Computed values

r2SCAN ΔSCF gives the S_{O}-S_{O} associate in baddeleyite-type HfO2 (charge 0, on the O site with 3 Hf at 2.04 to 2.14 Å, atom: S with 5 Hf at 2.39 to 3.25 Å, 7 O at 2.72 to 3.02 Å and 1 S at 2.92 Å, part of the defect) (remark: such values missed their lab check, which had only other elements) a S 2p XPS chemical shift vs. S on the O site (q = 0) of 0.08 eV, an initial-state contribution to the S 2p core-level shift relative to substitutional S on the O site in charge state 0 of 0.15 eV and a final-state contribution to the S 2p core-level shift relative to S on the O site in charge state 0 of -0.07 eV.